NMe3 adsorbed on β-Si3N4(0001) with 6.0 NH2 and 6.0 NH per nm², associative (non-dissociative) adsorption at 0.67 nm⁻² | RPBE-D3//r2SCAN+rVV10 (remark: not checked against measurements) | adsorption energy (negative if bound): -0.40 eV
a-SiO₂ (1 OH per 6 Si, Si₃₆O₇₅H₆ supercell), reaction Si-OH + NH3 → Si-NH2 + H2O of one molecule with one Si-OH bond, at one 1.61 Å bond picked for a low transition state, with the attacked Si bonded to 4 O, and the leaving O to 1 H and 1 Si at an angle of 125° to the bond, at the transition state | r2SCAN+rVV10 (remark: the glass is a bond-switching model) | distance from the attacked Si to the leaving O: 2.29 Å | distance from the attacked Si to the molecule's N: 1.84 Å | distance from the molecule's N to the transferred H: 1.03 Å | distance from the leaving O to the transferred H: 1.94 Å
splitting of Al(C₂H₅)Cl₂* into AlCl₂* + C₂H₅* on the mixed aluminum/scandium-terminated Al₃Sc(111) surface | rev-vdW-DF2 (remark: this method puts whole depositions too far uphill) | reaction energy (each species adsorbed separately): 0.21 eV
V_O defect in amorphous In-Zn oxide, In/Zn = 1/3 | HISS (remark: a learned potential made the glass; leaves out levels buried in the valence band; some of its traps are shallow in r2SCAN, and may ionise in a larger cell) | standard deviation over sites of the filled Kohn-Sham defect level (charge 0): 0.40 eV
InGaZnO₄ in the amorphous phase, O atom (bonded to 1 In, 1 Ga and 1 Zn at 1.83 to 2.18 Å), pristine structure from quench run 4 | r2SCAN meta-GGA (remark: such values missed their lab check; a learned potential made the glass) | quadrupole coupling C_Q of ¹⁷O: 5.27 MHz | field-gradient asymmetry η: 0.13
O vacancy with added N near the amorphous Al₂O₃/amorphous InGaZn₄O₇ interface, depth in a-Al₂O₃ = 0.1 Å, relative to interface 1 | HSE06 hybrid DFT (remark: one site in one model; not checked against measurements) | binding energy (positive if bound) relative to a free N atom (charge +1 before and after): 4.39 eV | binding energy (positive if bound) relative to a free N atom (charge 0 before and after): 4.81 eV
amorphous In-Ga-Zn oxide (In:Ga:Zn = 2:1:1), Zn atom (bonded to 4 O; 3.66 Å from the defect) at an O vacancy holding two H (charge +2; as one H on metal and a hydroxyl; the missing O was bonded to 1 In, 1 Ga and 2 Zn; nearest metals In at 1.8 Å, Zn at 2.0 Å, Zn at 2.2 Å, Ga at 2.4 Å and Zn at 3.6 Å) | LAK on r2SCAN geometries (remark: such values missed their lab check; a learned potential made the glass; the sign means little, as η is near 1) | quadrupole coupling C_Q of ⁶⁷Zn: 15.4 MHz
gaseous Bi(SH), name: (sulfanyl)bismuth | binary-encounter-Bethe (BEB) theory on Hartree-Fock orbitals with an ωB97M-V threshold (remark: not checked against measurements) | total electron-impact ionization cross section at 8 eV: 0.0427 Å² | total electron-impact ionization cross section at 10 eV: 0.643 Å² | total electron-impact ionization cross section at 12 eV: 1.79 Å² | total electron-impact ionization cross section at 15 eV: 3.53 Å² | total electron-impact ionization cross section at 20 eV: 5.81 Å² | total electron-impact ionization cross section at 30 eV: 8.27 Å²
polar o-ZrO₂ with 6.25% of the cations replaced by Gd and 1.56% of the O sites left vacant as compensation, ε_biax = +2%, (111) film, one Zr₃₀Gd₂O₆₃ SQS, monodomain, axes: 1 long, 3 along P (P = 0 in fluorite) | r2SCAN+rVV10 (remark: not checked against measurements) | elastic constant C44: 67 GPa | elastic constant C55: 51 GPa | elastic constant C66: 88 GPa
α-quartz SiO2 (P3221), N on O's site next to interstitial Na, charge 0, atom: Na with 5 O at 2.19 to 2.64 Å, 1 N at 2.32 Å and 3 Si at 2.79 to 2.82 Å, part of the defect | PBEsol ΔSCF on r2SCAN geometries (remark: such values missed their lab check, which had only other elements) | core-level Na 1s binding-energy shift (relative to interstitial Na at charge +1): -1.54 eV
gas-phase reaction WF5(SMe) → WF5 + SMe | ωB97M(2)//PBE0-D3(BJ) (remark: not checked against measurements) | bond dissociation enthalpy at 298 K: 232.2 kJ/mol
borophosphosilicate glass (Si₂₈B₆P₄O₇₅, B:P:Si = 3:2:14), reaction Si-O + H2 → Si-H + H-O of one molecule with one Si-O bond, scission of a representative 1.62 Å bond, with 4 O around the attacked silicon and 2 Si subtending 136° at the leaving oxygen | rev-vdW-DF2 on r2SCAN+rVV10 geometries (remark: barely checked against measurements; the glass is a bond-switching model; probably about 0.2 eV too low, to judge by coupled cluster on molecules) | transition-state energy (relative to the free gas and the empty glass): 2.46 eV | activation barrier (from the molecule's lowest state beside the bond): 2.21 eV
aqueous-phase complex formation step [MoF₂(H₂O)₄]⁺ + F⁻ ⇄ [MoF₃(H₂O)₃] + H₂O | ωB97M-V/SMD//B3LYP-D4 with no outer waters (remark: this method missed its lab check; the method's mean absolute error on like measurements is 8.1 log units) | log10 of the binding constant at 25 °C: 15.5 | standard Gibbs energy of reaction at 25 °C: -88.8 kJ/mol
gaseous TiF3(NMe2), name: (dimethylamido)trifluorotitanium | ωB97X-D3(BJ) | zero-point energy: 2.438 eV
bare (100) face of TiN, reaction Ru(dmbd)(CO)3 → Ru(CO)3* + dmbd* (Ru(dmbd)(CO)3 = tricarbonyl(2,3-dimethylbutadiene)ruthenium) at a full inhibitor layer of ethanol (bound by EtOH → C2H5O* + ½ H2; 6.7 per nm²), supercell area 1.78 nm², p_gas = 10 Pa | transition-state theory on rev-vdW-DF2//r2SCAN+rVV10 (remark: not checked against measurements; from a constrained structure, not a true saddle; the final products' energy is unknown; with estimated vibrations) | log10 of the net rate per site in s⁻¹, ignoring competing reactions (150 °C): -55.8 | log10 of the net rate per site in s⁻¹, ignoring competing reactions (250 °C): -45.8 | log10 of the net rate per site in s⁻¹, ignoring competing reactions (350 °C): -39.0
1L-NbOI₂ (NbOI₂-type), at +2% strain along the metal-oxygen chain axis with the other axis held, uniform polarization reversal at fixed lattice | DFT-LDA (remark: not checked against measurements) | switching barrier: 13.77 meV per 8-atom cell
unsupported (111) nanosheet comprising 5 cationic layers of orthorhombic Pca21-Hf₀.₅Zr₀.₅O₂, polar c axis, alternating Hf/Zr planes, 1 × (O → 2 F) per 45 Å² surface cell on each side | r2SCAN on r2SCAN+rVV10 geometries (remark: not checked against measurements) | energy of the crystal that it was cut from relative to the bulk monoclinic (P21/c) phase: 54.6 meV per cation | vacuum level at the polarization's positive face minus that at its negative face: -1.49 eV
Ni at the Σ3(112)[11̄0] symmetric tilt GB in fcc Cu, solute coverage 1.6 atoms/nm² | GGA-PBEsol (remark: the same calculation in r2SCAN missed its lab check; the solute's site lies off the boundary plane) | segregation energy from its most stable site in bulk Cu (negative if bound) (most stable site): -0.01 eV
layered hexagonal (held flat) GaN with Be on 16.7% of the cation sites and Sn on 16.7% of the cation sites, stress-free, one quasi-random Ga32Be8Sn8N48 cell | r2SCAN+rVV10 | mean Bader charge of Ga: 1.68 e | mean Bader charge of Be: 1.74 e | mean Bader charge of Sn: 2.12 e | mean Bader charge of N: -1.76 e
molybdenum (Mo) (Im3̄m, no. 229), freestanding 1.1-nm-thick (100)-oriented thin film, 7 monolayers, 300 K, transport along [011] | PBEsol + non-self-consistent spin-orbit coupling on rescaled r2SCAN geometries (remark: not checked against measurements; functionals differ widely on its moments) | ballistic conductance per width (Fermi level shifted by -0.2 eV): 10.4 G₀/nm | ballistic conductance per width (Fermi level shifted by -0.1 eV): 13.4 G₀/nm | ballistic conductance per width (Fermi level shifted by +0.1 eV): 14.0 G₀/nm | ballistic conductance per width (Fermi level shifted by +0.2 eV): 14.1 G₀/nm
titanium silicocarbide (Ti₃SiC₂) (P6₃/mmc, no. 194), ruthenium diffusing by the vacancy mechanism, occupying the Si lattice site, associated with a missing Si atom | optB86b-vdW on r2SCAN geometries (remark: not checked against measurements) | solute-vacancy binding energy (positive if they attract): 0.03 eV
gas-phase formation of SiH₂ClNHC(CH₃)₃ and HCl from SiH₂Cl₂ and (CH₃)₃CNH₂ by protonolysis | ωB97M-V//ωB97X-D3(BJ) (remark: this method missed its lab check on activation energies; the saddle lies below the separated products) | activation enthalpy at 298 K (from separated reactants, singlet path): 13.8 kJ/mol
W (110), bare, reaction C6H13S* → C6H13* + S* at a full inhibitor layer of hexanethiol (bound by HexSH → C6H13S* + ½ H2; 6.1 per nm²), 1.48 nm² surface unit cell | rev-vdW-DF2//r2SCAN+rVV10 (remark: r2SCAN+rVV10 missed its lab check on layers' densities and losses; the reference surface relaxed to a lower form) | activation barrier: 0.47 eV
(2×1)-reconstructed Si(100) surface with each dimer atom capped by one H, Hf atom (bonded to 4 Cl and H) of intact adsorbed HfCl4, at a coverage of 0.85/nm² | r2SCAN ΔSCF on r2SCAN+rVV10 geometries (remark: not checked against measurements; less sure for a transition metal in a compound) | initial-state part of the Hf 4f7/2 shift (relative to Hf bonded to 4 Cl in gaseous HfCl4): -0.33 eV